With r2SCAN with HSE06 band edges, we obtain for Bi_Hf in hafnium oxide (P4_2/nmc, #137) (remark: such peaks were too low in GaN; this method missed its lab check on levels) an emission peak if radiative (electron capture at charge +1) of 3.11 eV.
Calculations on F_O in ζ-niobium pentoxide (8f site, 2-fold Nb coordination, ⟨d⟩ = 1.94 Å) with r2SCAN with HSE06 band edges + a polaron self-interaction correction (remark: such peaks were too low in GaN; this method missed its lab check on levels) yield an emission peak if radiative (hole capture at charge 0) of 3.03 eV.